Calculated properties

[DFT (PBEsol)] SnO2 (P42/mnm), rutile structure, shear on the (010) plane in the [001] direction, remaining stresses relaxed to zero (remark: the same calculation in r2SCAN missed its lab check; another distortion may set in much earlier): ideal shear strength (first peak of the true stress) = 20.9 GPa